Q: What does r²SCAN give for Sc₃PdAu₂In₃ [#189]?
A: The Sc 3d PDOS at E_F (states/eV/Sc atom) is 0.64, the Pd 4d PDOS at E_F (states/eV/Pd atom) is 0.10, the Au 5d PDOS at E_F (states/eV/Au atom) is 0.054, the In 5s PDOS at E_F (states/eV/In atom) is 0.023 and the In 5p PDOS at E_F (states/eV/In atom) is 0.23.

Q: What does r2SCAN+rVV10 give for Ba2RhCu [R3m]?
A: The Ba 5d PDOS at E_F (states/eV/Ba atom) is 0.26, the Rh 4d PDOS at E_F (states/eV/Rh atom) is 0.30 and the Cu 3d PDOS at E_F (states/eV/Cu atom) is 0.13.

Q: What does r²SCAN give for ErNiGe₂ [#63]?
A: The Er 5d PDOS at E_F (states/eV/Er atom) is 0.43, the Ni 3d PDOS at E_F (states/eV/Ni atom) is 0.43, the Ge 4s PDOS at E_F (states/eV/Ge atom) is 0.056 and the Ge 4p PDOS at E_F (states/eV/Ge atom) is 0.21.

Q: What does r2SCAN+rVV10 give for La₄CuAu₂Sb₈ [#121]?
A: The La 5d PDOS at E_F (states/eV/La atom) is 0.25, the La 4f PDOS at E_F (states/eV/La atom) is 0.11, the Cu 3d PDOS at E_F (states/eV/Cu atom) is 0.12, the Au 5d PDOS at E_F (states/eV/Au atom) is 0.10, the Sb 5s PDOS at E_F (states/eV/Sb atom) is 0.029 and the Sb 5p PDOS at E_F (states/eV/Sb atom) is 0.44.

Task: estimate the r2SCAN+rVV10 result for Cs₂Pd₂Au [#166].
Answer: Pd 4d PDOS at E_F (states/eV/Pd atom) 0.48 and Au 5d PDOS at E_F (states/eV/Au atom) 0.21

Task: estimate the r²SCAN result for Mn₃Pt₅ [#65].
Answer: Mn 3d PDOS at E_F (states/eV/Mn atom) 0.15 and Pt 5d PDOS at E_F (states/eV/Pt atom) 0.49

Q: What does r²SCAN give for NbSiAs [#129]?
A: The Nb 4d PDOS at E_F (states/eV/Nb atom) is 0.33, the Si 3p PDOS at E_F (states/eV/Si atom) is 0.039, the As 4s PDOS at E_F (states/eV/As atom) is 0.018 and the As 4p PDOS at E_F (states/eV/As atom) is 0.11.

Q: What does r²SCAN give for alpha-ZrSi [#62]?
A: The Zr 4d PDOS at E_F (states/eV/Zr atom) is 0.35 and the Si 3p PDOS at E_F (states/eV/Si atom) is 0.063.

Q: What does r2SCAN+rVV10 give for Ta₂MoSeS₅ [#8]?
A: The Ta 5d PDOS at E_F (states/eV/Ta atom) is 0.86, the Mo 4d PDOS at E_F (states/eV/Mo atom) is 1.10, the Se 4p PDOS at E_F (states/eV/Se atom) is 0.15 and the S 3p PDOS at E_F (states/eV/S atom) is 0.15.

Task: estimate the r²SCAN result for CrNiP₂ [#26].
Answer: Cr 3d PDOS at E_F (states/eV/Cr atom) 0.55, Ni 3d PDOS at E_F (states/eV/Ni atom) 0.30 and P 3p PDOS at E_F (states/eV/P atom) 0.13

Q: What does r²SCAN give for Zn₃Ga₃Al [#176]?
A: The Zn 3d PDOS at E_F (states/eV/Zn atom) is 0.011, the Ga 4s PDOS at E_F (states/eV/Ga atom) is 0.12, the Ga 4p PDOS at E_F (states/eV/Ga atom) is 0.30 and the Al 3p PDOS at E_F (states/eV/Al atom) is 0.25.

Task: estimate the r²SCAN result for La₄NiSn₃ [#25].
Answer: La 5d PDOS at E_F (states/eV/La atom) 0.85, La 4f PDOS at E_F (states/eV/La atom) 0.083, Ni 3d PDOS at E_F (states/eV/Ni atom) 0.48, Sn 5s PDOS at E_F (states/eV/Sn atom) 0.018 and Sn 5p PDOS at E_F (states/eV/Sn atom) 0.37

Task: estimate the r²SCAN result for FeCoNiGa [#216].
Answer: Fe 3d PDOS at E_F (states/eV/Fe atom) 0.58, Co 3d PDOS at E_F (states/eV/Co atom) 0.16, Ni 3d PDOS at E_F (states/eV/Ni atom) 0.61, Ga 4s PDOS at E_F (states/eV/Ga atom) 0.041 and Ga 4p PDOS at E_F (states/eV/Ga atom) 0.24

Task: estimate the r²SCAN result for Ta₂NiRu [#139].
Answer: Ta 5d PDOS at E_F (states/eV/Ta atom) 0.77, Ni 3d PDOS at E_F (states/eV/Ni atom) 0.37 and Ru 4d PDOS at E_F (states/eV/Ru atom) 0.33

Task: estimate the r²SCAN result for Ti₆SnSb [#200].
Answer: Ti 3d PDOS at E_F (states/eV/Ti atom) 1.18, Sn 5s PDOS at E_F (states/eV/Sn atom) 0.019, Sn 5p PDOS at E_F (states/eV/Sn atom) 0.19, Sb 5s PDOS at E_F (states/eV/Sb atom) 0.018 and Sb 5p PDOS at E_F (states/eV/Sb atom) 0.13

Task: estimate the r²SCAN result for CaMg2In9 [P4/mmm].
Answer: Ca 3d PDOS at E_F (states/eV/Ca atom) 0.40, In 5s PDOS at E_F (states/eV/In atom) 0.12 and In 5p PDOS at E_F (states/eV/In atom) 0.34